Calculated properties

Formula & Space group & Case & Theory & Result \\
\hline
Zr2N2Te & P63/mmc & +2% biaxial strain in the (0001) plane & r2SCAN & near-Fermi-level density of states (DOS, window half-width ≈ 0.2 eV) 0.067 states/eV per atom; energy relative to the unstrained structure 11.13 meV atom⁻¹; mean in-plane stress (negative in compression) 5.123 GPa \\
WMoTa2C2 & P3m1 & - & PBEsol & ρλ perpendicular to the c-axis 11.07 10⁻¹⁶ Ω m²; c-axis resistivity–mean free path product 11.21 10⁻¹⁶ Ω m²; νH 0.260; longitudinal sound velocity vl (polycrystalline) 5.957 km/s; polycrystalline transverse sound velocity 3.391 km/s; elastic Debye temperature θD 478.1 K \\
Rb3CsCl8 & Cm & - & PBEsol & V/N 35.3 A^3/atom \\
dihafnium sulfide & P63/mmc & - & rev-vdW-DF2 & V/N 19.2 A^3/atom \\